First-principles data

Ni-for-Ti substitution at the C49-TiSi₂(021)//Si(110) interface, 1.19×10¹⁴ per cm² by HSE06 hybrid DFT (remark: another sort of site lies lower; a nearly equal site gives another shift; an idealized interface; the same calculation in r2SCAN failed its lab check) => electron SBH 0.79 eV, φ_B,p 0.36 eV
Ni3Sb on CdSe(000-1) by r²SCAN with HSE06 band edges (remark: this method failed its lab check) => electron Schottky barrier 0.24 eV, hole Schottky barrier 1.18 eV
CdOs electrode on amorphous HfO₂ by r2SCAN meta-GGA (remark: a learned potential made the glass; this method failed a lab check: effective work function on HfO₂) => effective work function 3.833 eV
amorphous BTbO₃/GaAs by dielectric-dependent PBE0 (remark: a learned potential made the glass; this method failed its lab check; 4f levels left out) => calculated band gap of the dielectric 7.157 eV